DFT results

We ran r2SCAN on Hf3Pt2NiSi3 [Imm2] and found that its cell volume per atom is 17.7 A^3/atom.